Calculated properties

[r2SCAN] TiSe2 (Fd-3m), (0 0 1)-oriented surface, 10.0 Å film: mean distance to the nearest neighbour = 2.465 Å, distance between the film's outermost nuclei = 8.075 Å, shortest distance between two atoms = 2.408 Å
[r2SCAN] CuNiLaSi2 (I-4m2), (1 0 0)-oriented surface, 8.2 Å film: mean distance to the nearest neighbour = 2.447 Å, distance between the film's outermost nuclei = 6.364 Å, shortest distance between two atoms = 2.270 Å